Simulation summary

(101) orthorhombic MnCoSi surface, top layer MnSi, then Mn by r2SCAN meta-GGA => tensile surface stress averaged over directions 0.0 N/m
(112) La2Ag3InGa4 surface (space group P-4m2, no. 115), top layer Ag, then Ga by r2SCAN meta-GGA => tensile surface stress averaged over directions 1.0 N/m
(101) D022 NbAl3 surface, top layer a half layer of Al, then Al and Nb by r2SCAN meta-GGA => tensile surface stress averaged over directions 1.7 N/m
(110) Ca5Ag2Ga surface (space group I4/mcm, no. 140), top layer a half layer of Ca4Ag2, then Ag by r2SCAN meta-GGA => tensile surface stress averaged over directions 0.5 N/m
(100) α-Zr5Si4 surface, top layer Si, then a half layer of Zr and Zr2Si by r2SCAN meta-GGA => tensile surface stress averaged over directions 2.0 N/m
V5Ge3 (space group P63/mcm), (10-10) surface, ending in Ge over V by r2SCAN meta-GGA => tensile surface stress averaged over directions 2.9 N/m
(011) TbAl4 surface (space group Imma, no. 74), top layer a half layer of Al, then Tb by r2SCAN meta-GGA => tensile surface stress averaged over directions 0.2 N/m
PtCuSn2 (space group P-3m1), (0001) surface, ending in half a plane of Cu over Sn by r2SCAN meta-GGA => tensile surface stress averaged over directions 1.3 N/m
(100) TbCu4Au surface (space group F-43m, no. 216), top layer a half layer of Au, then 2 Cu by r2SCAN meta-GGA => tensile surface stress averaged over directions 0.8 N/m
(100) VTe4 surface (space group P4/mcc, no. 124), top layer Te, then Te and V by r²SCAN+rVV10 => tensile surface stress averaged over directions -0.8 N/m
rock-salt NaBr (space group Fm-3m), (100) surface, ending in NaBr over NaBr by r²SCAN+rVV10 => tensile surface stress averaged over directions 0.4 N/m
(103) MnNi2Al3 surface (space group P4/mmm, no. 123), top layer MnNi2Al3, then MnNi2Al3 by r2SCAN meta-GGA => tensile surface stress averaged over directions 2.2 N/m
(10-10) Nb2C surface (space group P-3m1, no. 164), top layer Nb, then C by r2SCAN meta-GGA => tensile surface stress averaged over directions 2.9 N/m
Ag2CdSnS4 (space group I-42m), (102) surface, ending in Ag2CdSnS4 over Ag2CdSnS4 by r²SCAN+rVV10 => tensile surface stress averaged over directions 0.4 N/m
(10-10) GeSb4Te4 surface (space group P-3m1, no. 164), top layer a half layer of GeTe2, then Sb2Te by r²SCAN+rVV10 => tensile surface stress averaged over directions 0.5 N/m
La3Se4 (space group I-43d), (100) surface, ending in half a plane of La over 2 Se by r²SCAN+rVV10 => tensile surface stress averaged over directions 0.7 N/m
MgZr3N (space group Pm-3m), (111) surface, ending in half a plane of N over MgZr3 by r2SCAN meta-GGA => tensile surface stress averaged over directions 0.2 N/m
(110) V4C3 surface (space group Cmmm, no. 65), top layer a half layer of C, then 2 V by r2SCAN meta-GGA => tensile surface stress averaged over directions 0.3 N/m
(010) ZrTi2O6 surface (space group Cm, no. 8), top layer ZrTi2O6, then ZrTi2O6 by r2SCAN meta-GGA => tensile surface stress averaged over directions 1.6 N/m
(100) Zn4BeS5 surface (space group I-4m2, no. 119), top layer Zn4BeS5, then Zn4BeS5 by r2SCAN meta-GGA => tensile surface stress averaged over directions 0.3 N/m
Ba6ZrO8 (space group Fm-3m), (111) surface, ending in half a plane of Ba over O by r2SCAN meta-GGA => tensile surface stress averaged over directions 0.2 N/m
(001) TiBi2 surface (space group Fddd, no. 70), top layer a half layer of Bi, then Bi by r2SCAN meta-GGA => tensile surface stress averaged over directions 2.3 N/m
(010) La3Rh4Ga2Si2 surface (space group Immm, no. 71), top layer La3Rh4Ga2Si2, then La3Rh4Ga2Si2 by r2SCAN meta-GGA => tensile surface stress averaged over directions 1.4 N/m
(101) YPS4 surface (space group I4_1/acd, no. 142), top layer 3 S, then Y2S2 and 2 S by r2SCAN meta-GGA => tensile surface stress averaged over directions 0.1 N/m